Calculated properties

compound & space group & case & theory & ΔE$_f$ [eV/atom] \\
\hline
Cl$_6$FeMo & #9 & - & r²SCAN+U+rVV10 & -1.19 \\
F$_5$PdRb$_3$ & #127 & - & r²SCAN+rVV10 & -2.51 \\
TlHgBr3 & Pnma & - & r²SCAN+rVV10 & -0.70 \\
F$_2$O$_4$Pb$_2$Se & #15 & - & r2SCAN & -1.55 \\
InCrF5 & C2/c & - & r²SCAN+U+rVV10 & -2.72 \\
Co$_2$NiSi$_6$ & #164 & - & PBE & -0.46 \\
CsAuS & Cmcm & no spin & r2SCAN & -0.91 \\
Cr$_2$F$_5$ORb & #109 & - & r²SCAN+U & -2.91 \\